First-principles data

SrMgB2O5 (space group P2_1/c), B vacancy, 4e Wyckoff site, (x, y, z) = (0.18, 0.09, 0.43)
functional: HSE
(2+/1+) double donor level above the valence band: 0.23 eV
(2+/1+) double donor level below the conduction band: 6.40 eV
(1+/0) donor level above the valence band: 1.82 eV
(1+/0) donor level below the conduction band: 4.80 eV
(0/1-) acceptor level above the valence band: 2.68 eV
(0/1-) acceptor level below the conduction band: 3.95 eV